DFT results

Q: What does r²SCAN+rVV10 give for PtAuTe4 (C2/m)?
A: The width of the hyperbolic region is 0.00 eV and the ⟨ε2^inter⟩ (800–2500 nm) is 62.